{"compound": "Cu2ClBr", "space_group": "Pmc21", "system": "(010) surface, 13.2 Å film", "method": "PBEsol", "electron affinity χ [eV]": 4.2}
{"compound": "tetragonal ordered Si0.5Ge0.5 (100) surface", "space_group": "No. 119", "system": "H-capped slab of thickness 7.9 Å", "method": "HSE06", "electron affinity χ [eV]": 3.1}
{"compound": "trigonal ordered CdS0.5Se0.5 (11-20) surface", "space_group": "No. 156", "system": "8.4 Å slab", "method": "HSE06@PBE", "electron affinity χ [eV]": 4.0}
{"compound": "ordered GeSe0.5S0.5", "system": "2D sheet", "method": "SCAN", "electron affinity χ [eV]": 3.3}